First-principles data

compound	symmetry	system	measured	theory	remark	result
ordered CrP₀.₅As₀.₅	Pmn2₁	under uniaxial strain of +2% in the [010] direction	-	MACE-MPA-0 (machine-learned potential)	-	energy difference ΔE with respect to the unstrained lattice 3.112 meV per atom; uniaxial stress (+ tensile, − compressive) 3.667 GPa
CaCuP	P6₃/mmc	-	-	DFT (LDA)	doubtful	D(E) averaged from about 0.2 eV below to about 0.2 eV above EF 0.104 states/eV per atom
Ca₃La₃CdPb	R3̄m	-	-	DFT-PBE	-	D(E) averaged from about 0.2 eV below to about 0.2 eV above EF 1.133 states/eV per atom
ordered Sc₀.₆Al₀.₄N	R3̄m	-1.5% (0001) biaxial strain	-	DFT-PBEsol	-	theoretical E_gap 0.41 eV
ordered In₀.₅Al₀.₅P	P4̄m2	under uniaxial strain of -3% in the [001] direction	-	DFT-PBEsol	without LO-TO splitting	maximum zone-center phonon frequency (no LO-TO splitting) 419 1/cm
PdAu	R3̄m	+1.5% (0001) biaxial strain	-	revPBE	-	D(E) averaged from about 0.2 eV below to about 0.2 eV above EF 0.634 states/eV per atom; mean Fermi velocity ⟨vF⟩ 4.942 10⁵ m/s; energy difference ΔE with respect to the unstrained lattice 4.883 meV per atom; average of the two in-plane principal stresses (tension taken as positive) 2.873 GPa
Ba₂AgSb	Fm3̄m	(110)-plane biaxial strain: +1%, cell clamped out of plane	-	MACE-MPA-0 (machine-learned potential)	-	lowest zone-center optical phonon frequency (negative if imaginary) 55.24 1/cm
diamond (C)	-	under uniaxial strain of +1.5% in the [001] direction	unstrained C (diamond, Fd-3m): density = 3.52 g/cm³ (CVD)	DFT-PBE	-	ρ_calc 3.455 g/cm^3; average nearest-neighbor distance 1.554 Å; shortest C–neighbor distance in the first coordination shell 1.554 Å; longest C–neighbour distance in the first coordination sphere 1.554 Å; average lateral strain -0.147 %
Sr₅Cr₂V₃O₁₄	P1	-	-	PBE+U	-	maximum site-projected spin moment 2.940 μ_B
ThC₁₂	Fm3̄m	-	-	PET-OMat-S (machine-learned potential)	-	volume per atom 7.6 A^3/atom
Ca2In3As3	P4mm	-	-	SevenNet-l3i5 (machine-learned potential)	-	arithmetic mean of the Voigt and Reuss shear moduli 4.96 GPa; modulus of elasticity (Hill average) 13.82 GPa; second-order elastic constant C11 37.96 GPa; second-order elastic constant C12 15.86 GPa; second-order elastic constant C13 16.28 GPa; second-order elastic constant C33 26.26 GPa
In2GaAlSb4	Pmm2	-	-	PET-OMAD-S (machine-learned potential)	-	volume per atom 31.6 A^3/atom
ordered Cd₀.₅Hg₀.₅Se₀.₅Te₀.₅	Pmm2	-	-	Stillinger-Weber (force field)	-	volume per atom 30.8 A^3/atom
Hf2Nb2C3N	R3m	-	-	DFT (LDA)	-	ρ_calc 10.96 g/cm^3; average nearest-neighbor distance 2.229 Å; cell length a 3.163 Å; unit cell dimension c 31.10 Å; mean bond length between the Nb site and its 6 nearest neighbours 2.224 Å
HfZr3Se8	P-3m1	+1.6% biaxial strain in the (0001) plane	-	PBE+D3(BJ)	-	strain perpendicular to the (0001) plane -0.649 %
CdPbO2	-	sheet, -2% biaxial strain in its plane	-	DFT-PBEsol	doubtful	EA 2.62 eV
MoSeTe	P6̄m2	-	-	DFT (LDA)	-	hole effective mass (harmonic mean over directions) 0.726 m_e; arithmetic mean of the Voigt and Reuss shear moduli 39.04 GPa; modulus of elasticity (Hill average) 93.21 GPa; second-order elastic constant C11 168.2 GPa; second-order elastic constant C12 39.11 GPa
NaAs	P4/mmm	-	-	optB88-vdW	-	volume per atom 20.8 A^3/atom
ordered Ge₀.₂Si₀.₈C	I4̄	-	-	DFT (r2SCAN)	without LO-TO splitting	maximum zone-center phonon frequency (no LO-TO splitting) 858 1/cm
HgZnSiSe2S2	P-4	-3% biaxial strain in the (110) plane	-	DFT-PBEsol	doubtful	hole effective mass (harmonic mean over directions) 0.559 m_e
AgS₄Cl	I4₁/amd	-	-	WC	doubtful: the cell's symmetry or starting geometry may have kept it from a lower structure	formation energy per atom 0.22 eV/atom
ordered Ta₀.₅Nb₀.₅TiO₄	Pmmm	-	-	DFT (LDA)	doubtful: it includes the strain energy of another functional's geometry	formation energy per atom -3.21 eV/atom
Al4P3Bi	Amm2	-	-	GFN1-xTB (tight binding)	-	volume per atom 24.9 A^3/atom
Al4TeSe2S	P3m1	-	-	PET-MAD-S 1.6+D3(BJ) (machine-learned potential)	-	lowest zone-center optical phonon frequency (negative if imaginary) 19.75 1/cm
ordered Cd₀.₅Mg₀.₅S₀.₅Te₀.₅	R3m	+2% (101̄0) biaxial strain	-	PET-MAD-S 1.6 (machine-learned potential)	-	energy difference ΔE with respect to the unstrained lattice 5.313 meV per atom; average of the two in-plane principal stresses (tension taken as positive) 1.451 GPa
Cs₂LiLuCl₆	R3̄m	-	-	DFT (r2SCAN)	-	hole effective mass (harmonic mean over directions) 1.861 m_e
IrCS₄	P2₁/c	under uniaxial strain of -0.75% in the [100] direction	-	PET-MAD-S 1.6 (machine-learned potential)	-	energy difference ΔE with respect to the unstrained lattice 0.408 meV per atom; uniaxial stress (+ tensile, − compressive) -0.932 GPa
GeSi5N8	Pm	-2% uniaxial strain along [100]	-	DFT-PBE	-	conduction-band effective mass 0.46 m_e
TiSi3O8	P-4m2	+1% uniaxial strain along [001]	-	rigid-ion Morse (force field)	-	volume per atom 18.5 A^3/atom
VWCr₂N₂	P4mm	-	-	PET-OMat-S (machine-learned potential)	-	volume per atom 10.3 A^3/atom
ordered In₀.₁₂₅Ga₀.₈₇₅N	Cmm2	-	-	optB88-vdW	-	theoretical lowest direct bandgap 0.990 eV
HgAsNI2	Amm2	at 3 GPa	-	rev-vdW-DF2	-	cell length a 3.857 Å; lattice constant b 9.997 Å; unit cell dimension c 7.117 Å; ρ_calc 6.575 g/cm^3; average nearest-neighbor distance 2.295 Å; shortest Hg–neighbor distance in the first coordination shell 2.106 Å